Computed values

With optB88-vdW//rev-vdW-DF2, we obtain for the reaction Rh(Cp)* + O* → Rh(cyclo[CCHCHCHCH])* + OH* on Rh(100) (remark: the same calculation in rev-vdW-DF2 missed its lab check) an activation barrier from reactants adsorbed at infinite separation of 1.47 eV.